Task: estimate the HSE12 result for a sheet of NbSe2Cl2 (+2% uniaxial strain in its plane, at right angles to a shortest lattice vector, other dimensions held).
Answer: electron affinity 3.69 eV